DFT results

Al6 Ca1 Li2 N8 Sr1 [P42/m] | DD-r2SCANH with spin-orbit coupling | excess of the least direct gap over the band gap by DD-r2SCANH 0.28 eV
CaFe2As2 (calcium iron arsenide) [I4/mmm] | r2SCAN | volume 18.6 Å³/atom
Y2CoIn intermetallic [P4/mmm] | r2SCAN | net magnetic moment 0.25 μB/atom
Br1 Sb5 Sr8 (001) surface [I-4] | r2SCAN+rVV10 (remark: may be polar) | surface energy 0.72 J/m2